Simulation summary

ordered Al0.25In0.75P0.5As0.25Sb0.25 [P1] (+1% uniaxial strain along [010]) was studied in MACE-MPA-0+D3(BJ) (machine-learned potential) (remark: without LO-TO splitting), where its top optical phonon equals 415 cm⁻¹.

Within PET-OMat-S (machine-learned potential), Ta2RuRh [Fm-3m] (remark: without LO-TO splitting) is found to have a top optical phonon of 121 cm⁻¹.

Sr2SnPbSi [Pm] (+2.4% biaxial strain in the (010) plane) was studied in r²SCAN (remark: without LO-TO splitting), where its top optical phonon equals 269 cm⁻¹.

Within LDA, TiPd2 [I4/mmm] (+3% uniaxial strain along [100]) (remark: without LO-TO splitting) is found to have a top optical phonon of 220 cm⁻¹.

Within r²SCAN+D4, BaSrSbF [P4/nmm] (on the lattice of BaSrBiF) (remark: without LO-TO splitting) is found to have a top optical phonon of 211 cm⁻¹.

ZnTlAlSe3Te [P1] (-1.5% biaxial strain in the (001) plane, other dimensions held) was studied in B3LYP (remark: without LO-TO splitting), where its top optical phonon equals 346 cm⁻¹.

YInOSe2 [P4/nmm] was studied in MACE-MPA-0 (machine-learned potential) (remark: without LO-TO splitting), where its top optical phonon equals 452 cm⁻¹.

Lu2NO [R-3m] was studied in MACE-MPA-0 (machine-learned potential) (remark: without LO-TO splitting), where its top optical phonon equals 434 cm⁻¹.